DFT results

| compound | space group | theory | electron effective mass m* [m₀] |
|---|---|---|---|
| tetragonal hafnium zirconium tin oxide Hf2ZrSnO8 | I-42m, no. 121 | DFT-PBEsol | 0.85 |